First-principles data

r2SCAN+rVV10 predicts that TiAgAu2P5 (C2/m) has a mass density of 7.60 g/cm^3, a signed distance to the hull of all other phases (positive above) of 165 meV/atom, a cohesive energy per atom of 3.94 eV/atom and a D(E_F) of 0.19 per eV per atom.

DFT-r2SCAN predicts that FeOs4AlB2 (P-6m2, no. 187) has an incompressibility of 292 GPa.